Simulation summary

| Compound | Case | Method | Remark | Result |
|---|---|---|---|---|
| capture of a free electron by vapor-phase SnH(NH2) with dissociation to SnH⁻ + NH2 | - | CCSD(T)//ωB97X-D3(BJ) | not checked against measurements | thermochemical threshold energy at 0 K 2.02 eV |
| 4H-CSi | Ba_Si, 1×10²⁰ cm⁻³ defects of charge -2 on quasi-cubic Si sites of the 4H lattice, ignoring scattering by free carriers | PBEsol (partly with r2SCAN force constants) + T-matrix and Boltzmann transport | the same calculation in r2SCAN missed its lab check on dopants that give free carriers; the defect's scattering is probably a little low; from a small supercell, whose images affect the defect strongly | mean phonon-defect scattering rate from the force-constant change alone (2 THz) 0.90 ns⁻¹; mean phonon-defect scattering rate from the force-constant change alone (3 THz) 5.9 ns⁻¹; mean phonon-defect scattering rate from the force-constant change alone (4 THz) 49 ns⁻¹; mean phonon-defect scattering rate from the force-constant change alone (6 THz) 230 ns⁻¹; mean phonon-defect scattering rate from the force-constant change alone (8 THz) 150 ns⁻¹; mean phonon-defect scattering rate from the force-constant change alone (12 THz) 92 ns⁻¹ |
| gaseous GaF3⁺ | doublet, cation of: gallium trifluoride | ωB97X-D3(BJ) | - | harmonic wavenumber (mode 1 of 6 in ascending order) 96 cm-1; harmonic wavenumber (mode 2 of 6 in ascending order) 156 cm-1; harmonic wavenumber (mode 3 of 6 in ascending order) 328 cm-1; harmonic wavenumber (mode 4 of 6 in ascending order) 387 cm-1; harmonic wavenumber (mode 5 of 6 in ascending order) 641 cm-1; harmonic wavenumber (mode 6 of 6 in ascending order) 858 cm-1 |
| amorphous TiO2 with 4.1×10¹⁴ OH/cm² | reaction O-H* + HfCpCl3 → O-Hf(C5H5)Cl2* + HCl (HfCpCl3 = trichloro(cyclopentadienyl)hafnium), 1.46 nm² surface unit cell | r2SCAN+rVV10 | one patch of a glass that a learned potential made | Bader charge of the reacting H atom at the transition state 0.47 e; Bader charge of the reacting Hf atom at the transition state 2.44 e; Bader charge of the reacting Cl atom at the transition state -0.52 e |